DFT results

Formula	Symmetry	Case	Functional	Result
SrNi3Ge2	P63/mmc	-	DFT-r2SCAN	cell parameter a 4.012 Å; lattice constant c 14.28 Å; volumetric mass density 6.823 g cm⁻³; average nearest-neighbor distance ⟨d_NN⟩ 2.517 Å; shortest interatomic distance 2.342 Å
La2Pt6PdB	R-3m, rhombohedral	Ba on the La site, 1 out of 8	DFT-r2SCAN	cell parameter a 5.665 Å; lattice constant c 20.36 Å; average distance from the impurity site to the 6 nearest atoms 3.199 Å; lattice volume change on a per-atom basis 0.515 %
La3Y2ScO9	Cm	Ti substituting for Y (site 2 of 2), 1 in 4	DFT-PBEsol	cell parameter a 18.56 Å; lattice parameter b 3.889 Å; lattice constant c 5.927 Å; lattice volume change on a per-atom basis -1.661 %
PbSnSTe	P-1, triclinic	As on the Te site (next to 4 Pb and 2 Sn), 1 out of 8	DFT-PBEsol	cell parameter a 4.295 Å; lattice parameter b 7.352 Å; lattice constant c 7.454 Å; average distance from the impurity site to the 6 nearest atoms 2.952 Å; lattice volume change on a per-atom basis -1.801 %